Simulation summary

r2SCAN run on BiAlO3 (P21/c) finished: magnitude of CQ(Al) = 8.17 MHz, highest nuclear quadrupole resonance frequency of aluminum = 2.40 MHz
r2SCAN run on Sr2Cu2S3 (C2/m) finished: magnitude of CQ(Cu) = 12.4 MHz, highest nuclear quadrupole resonance frequency of copper = 6.21 MHz
r2SCAN run on Al2(B3O7)(OH) (Pnma) finished: magnitude of CQ(H) = 0.281 MHz, highest nuclear quadrupole resonance frequency of hydrogen = 0.213 MHz
r2SCAN run on ordered Sc2Ga2.5Al0.5 (P4/m) finished: magnitude of CQ(Al) = 0.181 MHz, highest nuclear quadrupole resonance frequency of aluminum = 0.054 MHz